First-principles data

When Au-197 Moessbauer spectrometry of Zr₂AuGa₂ [P4/mbm, tetragonal] is calculated with r2SCAN meta-GGA, the Au quadrupole splitting is -0.67 mm/s, the gold electric field gradient (Vzz) is -6.30 ×10²¹ V/m² and the asymmetry parameter of the electric field gradient at Au is 0.00.
We ran r2SCAN+rVV10 on Au-197 Moessbauer spectrometry of Cs₂Cu₂AuBr₆ [C2/m, monoclinic] and found that its Au quadrupole splitting is 1.35 mm/s, its gold electric field gradient (Vzz) is 12.7 ×10²¹ V/m² and its asymmetry parameter of the electric field gradient at Au is 0.06.
We ran r2SCAN meta-GGA on Au-197 Moessbauer spectrometry of Cs₂AuF₄ [P4/mmm, tetragonal] and found that its Au quadrupole splitting is 2.46 mm/s, its gold electric field gradient (Vzz) is 23.2 ×10²¹ V/m² and its asymmetry parameter of the electric field gradient at Au is 0.00.
When the 197Au Mössbauer spectrum of Zr3Ni2AuAl3 [P-62m] is calculated with r2SCAN meta-GGA, the Au quadrupole splitting is -1.20 mm/s, the gold electric field gradient (Vzz) is -11.3 ×10²¹ V/m² and the asymmetry parameter of the electric field gradient at Au is 0.00.
When Au-197 Moessbauer spectrometry of Mg₅Au₂Ga₅ [C2/m, monoclinic] is calculated with r2SCAN meta-GGA, the Au quadrupole splitting is 2.34 mm/s, the gold electric field gradient (Vzz) is 22.1 ×10²¹ V/m² and the asymmetry parameter of the electric field gradient at Au is 0.01.
When the 197Au Mössbauer spectrum of AuS3O9F3 [P21/c] is calculated with r2SCAN+rVV10, the Au quadrupole splitting is -1.42 mm/s, the gold electric field gradient (Vzz) is -13.3 ×10²¹ V/m² and the asymmetry parameter of the electric field gradient at Au is 0.17.
We ran r2SCAN meta-GGA on the 193Ir Mössbauer spectrum of Eu3Ir4Ge4 [I-43m] and found that its Ir quadrupole splitting is -0.55 mm/s, its iridium electric field gradient (Vzz) is -3.56 ×10²¹ V/m² and its asymmetry parameter of the electric field gradient at Ir is 0.08.
When Ir-193 Moessbauer spectrometry of PdIrTeO₆ [P-31c, trigonal] is calculated with r2SCAN meta-GGA, the Ir quadrupole splitting is -1.36 mm/s, the iridium electric field gradient (Vzz) is -8.83 ×10²¹ V/m² and the asymmetry parameter of the electric field gradient at Ir is 0.01.